Calculated properties

| Crystal | Case | Functional | Remark | Mean static electronic polarizability ⟨α⟩ [Å^3] |
|---|---|---|---|---|
| gaseous RhF(NH2) | name: amidofluororhodium | ωB97M-V without VV10//ωB97X-D3(BJ) | not checked against measurements; a ground state's spin is unsure | 7.02 |
| gaseous RuO2(OH) | name: hydroxodioxoruthenium | ωB97M-V without VV10//ωB97X-D3(BJ) | not checked against measurements | 6.96 |
| gaseous GaMe2(vinyl) | name: dimethyl(vinyl)gallium | ωB97M-V without VV10//ωB97X-D3(BJ) | not checked against measurements | 12.0 |
| gaseous GeCl2I2 | name: dichlorodiiodogermane | ωB97M-V without VV10//ωB97X-D3(BJ) | not checked against measurements | 19.1 |
| gaseous RuO(OH)2 | name: dihydroxooxoruthenium | ωB97M-V without VV10//ωB97X-D3(BJ) | not checked against measurements; a ground state's spin is unsure | 7.26 |
| gaseous Rh(CO)4 | name: tetracarbonylrhodium | ωB97M-V without VV10//ωB97X-D3(BJ) | not checked against measurements | 15.0 |
| gaseous TaMeCl4 | name: tetrachloro(methyl)tantalum | ωB97M-V without VV10//ωB97X-D3(BJ) | not checked against measurements | 17.0 |
| gaseous MoClBr3 | name: tribromochloromolybdenum | ωB97M-V without VV10//ωB97X-D3(BJ) | not checked against measurements | 19.0 |